Calculations on (cyclopentadienyl)trimethoxohafnium adsorbed on a full inhibitor layer of butanethiol (bound by BuSH → C4H9S* + ½ H2; 6.1 per nm²) on bare Cu(111) surface (at a gas pressure of 10 Pa, in a 1.48 nm² simulation cell) with transition-state theory on optB88-vdW//r2SCAN+rVV10 (remark: not checked against measurements; with estimated vibrations) yield a lg θeq for molecular adsorption at 250 °C, with no reactions considered of -9.4.

Calculations on tricarbonyl(trimethylenemethane)ruthenium adsorbed on a full inhibitor layer of 1,2-ethanedithiol (bound by ethanedithiol → C2H5S2* + ½ H2; 3.4 per nm²) on clean TiN(100) surface (at a gas pressure of 10 Pa, in a 1.78 nm² simulation cell) with transition-state theory on rev-vdW-DF2//r2SCAN+rVV10 (remark: not checked against measurements; its electronic state is in doubt; the reference layer relaxed to a lower form; with estimated vibrations) yield a lg θeq for molecular adsorption at 250 °C, with no reactions considered of -10.9.

Calculations on GeCl4 adsorbed on amorphous HfO₂ with 6.7×10¹⁴ OH/cm² (at a gas pressure of 10 Pa, in a 1.19 nm² simulation cell) with transition-state theory on optB88-vdW//r2SCAN+rVV10 (remark: not checked against measurements; one patch of a glass that a learned potential made) yield a lg θeq for molecular adsorption at 250 °C, with no reactions considered of -3.4.

With transition-state theory on rev-vdW-DF2//r2SCAN+rVV10, we obtain for MoCl5 adsorbed on a full inhibitor layer of FC6H4NH2 (bound by FC6H4NH2 → C6H5NF* + ½ H2; 2.6 per nm²) on bare Mo(110) (1.54 nm² cell, gas at 10 Pa) (remark: not checked against measurements; the adsorbed precursor is ionized, so this holds only at about one per cell; with estimated vibrations) a lg θeq for molecular adsorption at 400 °C, with no reactions considered of -2.5.